According to one-shot HSE06 on r2SCAN+rVV10 orbitals and geometries, a free-standing (111) film of 5 cation layers cut from polar orthorhombic (Pca21) Hf0.5Zr0.5O2 (polar axis c, Hf and Zr in alternate planes, with 3 NH3 taken up on each face per 45 Å² cell) (remark: not checked against measurements; sensitive to the arrangement of H; the k-mesh can miss a band edge) has an electron affinity (from the bulk band edge, polarization's positive face) of -1.09 eV and an electron affinity (from the bulk band edge, polarization's negative face) of 0.24 eV.
At the r2SCAN+rVV10 level, a free-standing (111) film of 2 cation layers cut from polar orthorhombic (Pca21) HfO2 (polar axis c, with 1 × (F⁻ added on the positive face and O replaced by F on the negative face) per 45 Å² cell) (remark: not checked against measurements; the k-mesh can miss a band edge) shows an electron affinity (from the bulk band edge, polarization's positive face) of 2.97 eV and an electron affinity (from the bulk band edge, polarization's negative face) of 2.34 eV.
According to one-shot HSE06 on r2SCAN+rVV10 orbitals and geometries, a free-standing (111) slab of nonpolar orthorhombic (Pbcn) ZrO2 with 5 cation layers (pristine surface, indexed using lattice parameters 5.0, 5.6 and 5.2 Å) (remark: not checked against measurements; the Pbcn crystal isn't quite a minimum; it may have no barrier to the lower form; only metastable; the k-mesh can miss a band edge) has an electron affinity (from the bulk band edge, mean of both faces) of 1.94 eV.
At the one-shot HSE06 on r2SCAN+rVV10 orbitals and geometries level, free-standing TiO2 in the rutile structure (P42/mnm, (110) slab, thickness = 4 cation layers) (2×1 cell, with 1 × (O replaced by 2 F) on each face per 38 Å² cell) (remark: not checked against measurements; one-shot gaps come out too wide in this compound; the k-mesh can miss a band edge) shows an electron affinity (from the bulk band edge, mean of both faces) of 4.95 eV.